## near-interfacial H_i defect in the a-HfO2/single-layer WS2 heterostructure, 0.4 Å from interface 1 on the monolayer WS2 side, q = +1: bonded to 1 O, q = -1: bonded to 1 Hf
HSE06+D3(BJ) results
remark: one site in one model; one charge is only metastable; this method missed its lab check; includes rebonding
vertical 0 → +1 transition level above the valence band maximum of monolayer WS2: 0.79 eV
lattice relaxation energy following the vertical 0 → +1 transition: 3.18 eV
ΔQ between the relaxed geometries of charge states +1 and 0: 5.3 amu^½ Å